DFT results

At the DFT-LDA level, ZrPd2Sn [Fm-3m] (remark: without LO-TO splitting) shows a top zone-centre optical mode of 166 cm⁻¹.
At the hybrid DFT (HSE06) level, RbAlPH [#186] (remark: without LO-TO splitting) shows a top zone-centre optical mode of 1703 cm⁻¹.
According to MACE-MPA-0 (machine-learned potential), NiV2O6 [C2/m] (remark: without LO-TO splitting) has a top zone-centre optical mode of 976 cm⁻¹.
According to BEEF-vdW, Sr3PCl3 [#221] (remark: without LO-TO splitting) has a top zone-centre optical mode of 213 cm⁻¹.
According to HSE06+D3(BJ), TiPtS2Se2 [#164] (at 1.5 GPa) (remark: without LO-TO splitting) has a top zone-centre optical mode of 365 cm⁻¹.
According to DFT (r2SCAN), Ba2Ag2S2Se [#12] (remark: without LO-TO splitting) has a top zone-centre optical mode of 231 cm⁻¹.
At the HSE06+D3 level, HgF [I4/mmm] (at 2 GPa) (remark: without LO-TO splitting) shows a top zone-centre optical mode of 348 cm⁻¹.
According to DFT (PBEsol), TaV3N4 [#35] (remark: without LO-TO splitting) has a top zone-centre optical mode of 696 cm⁻¹.
At the CAM-B3LYP level, Mg2STe [#156] (+1.5% biaxial strain in the (0001) plane) (remark: without LO-TO splitting) shows a top zone-centre optical mode of 342 cm⁻¹.
According to rVV10, Sb2Se2Te [#166] (-1% uniaxial strain along [11-20]) (remark: without LO-TO splitting) has a top zone-centre optical mode of 180 cm⁻¹.
According to PET-OMAD-S (machine-learned potential), CdPbPAs [#160] (remark: without LO-TO splitting) has a top zone-centre optical mode of 278 cm⁻¹.
According to vdW-DF3-opt1, YScCuAg [#216] (remark: without LO-TO splitting) has a top zone-centre optical mode of 189 cm⁻¹.